First-principles data

We ran SCAN on As4Se3SBr4 in Cm (remark: doubtful: it includes the strain energy of another functional's geometry) and found that its energy of mixing from AsSeBr and AsSBr in the P21/m structure is 7.818 meV/atom.